Calculated properties

crystal	symmetry	case	method	remark	result
TmRbP4O12	P21/c	N at the O position (N_{O}), 4e Wyckoff site, (x, y, z) = (0.27, 0.05, 0.6)	r2SCAN with HSE06 band edges	further charges may be stable; 4f levels left out	(0/-) charge transition level above the VBM 2.62 eV; (0/-) charge transition level below the CBM 4.96 eV
BaTeSe3	Pnma	(011) face, half a plane of Te termination above Se, from the bulk band edges	DFT-HSE06	-	electron affinity χ 3.81 eV